First-principles data

r2SCAN gives the V_C–He complex in Ti2AlC (space group P6_3/mmc, no. 194) (He next to 3 Ti) a lowest of the three local vibrational mode energies of He (host atoms fixed) of 53 meV, a He LVM energy (middle of 3 modes, fixed host) of 62 meV and a ħω_max of the three He modes (fixed host) of 62 meV.
r2SCAN predicts that He migration by the interstitial mechanism in Ru2Al3 (space group I4/mmm) (at the highest saddle for diffusion within the (001) plane, He next to 2 Al) has a lower vibrational energy ħω of He perpendicular to the migration path (host atoms fixed) of 48 meV and a higher vibrational energy ħω of He perpendicular to the migration path (host atoms fixed) of 88 meV.